Simulation summary

1. monoclinic Li2CdSiSeTe3 [No. 8]: DFT-PBEsol (remark: without LO-TO splitting) highest-frequency Γ mode without LO–TO splitting 400 cm⁻¹